First-principles data

r2SCAN+rVV10 gives La6PTe5 (C2/m) a modulus of rigidity of 29.7 GPa, a modulus of elasticity of 76.7 GPa, a Poisson ratio of 0.29, a ρ_calc of 6.35 g cm⁻³, a bulk modulus (K) of 60.8 GPa and a universal elastic anisotropy index of 2.8.
r2SCAN predicts that Ag₂P₇ (C2/m) has a modulus of rigidity of 35.8 GPa, a modulus of elasticity of 89.7 GPa, a Poisson ratio of 0.25, a ρ_calc of 3.91 g cm⁻³, a bulk modulus (K) of 58.9 GPa and a universal elastic anisotropy index of 0.47.
r2SCAN predicts that SrRhIrGa₂ (P4/nmm) has a modulus of rigidity of 38.0 GPa, a modulus of elasticity of 103 GPa, a Poisson ratio of 0.35, a ρ_calc of 9.13 g cm⁻³, a bulk modulus (K) of 116 GPa and a universal elastic anisotropy index of 0.12.
r2SCAN predicts that CsZn₂(BO₃)Cl₂ (R32) has a modulus of rigidity of 13.5 GPa, a modulus of elasticity of 36.0 GPa, a Poisson ratio of 0.34, a ρ_calc of 3.14 g cm⁻³, a bulk modulus (K) of 30.8 GPa and a universal elastic anisotropy index of 3.5.